HSE06-D3(BJ)//r²SCAN+rVV10 gives the reaction O-H* + Ru(EtCp)2 → O-Ru(EtCp)* + EtCpH (Ru(EtCp)2 = bis(ethylcyclopentadienyl)ruthenium) at a full inhibitor layer of butanoic acid (bound by nPrCOOH + OH* → C4H7O2* + H2O; 3.4 per nm²) on amorphous SiO2 surface with an OH density of 4.1 nm⁻² (in-plane cell area 1.45 nm²) (remark: not checked against measurements; a higher saddle may lie on the way; one patch of a glass that a learned potential made; the slab has a lower form) an E_TS relative to the separated reactants of 3.60 eV and a surface reaction barrier starting from the adsorbed state of 4.50 eV.